Computed values

Crystal; Symmetry; System; Theory; Shortest Mn···Mn pair distance d_min [angstrom]
MnHg7S8; P-4m2; far pair; r2SCAN; 5.882
titanium manganese germanide Ti9MnGe7; P1, no. 1; middle one of the dopant pairs; r2SCAN; 3.049